Ga5P2As3 (space group C2) was studied in r2SCAN meta-GGA, where its mean distance d_avg of the 4 nearest atoms from the Ga site equals 2.416 Å. Within r2SCAN meta-GGA, Ga2ZnGeN4 (space group Pm) is found to have a mean distance d_avg of the 4 nearest atoms from the Ga site of 1.949 Å. Within r2SCAN meta-GGA, SrGa2O4 (strontium gallate) (space group C2) is found to have a mean distance d_avg of the 4 nearest atoms from the Ga site of 1.841 Å. GaB3Sb2As2 (space group Cm) was studied in r2SCAN meta-GGA, where its mean distance d_avg of the 4 nearest atoms from the Ga site equals 2.469 Å.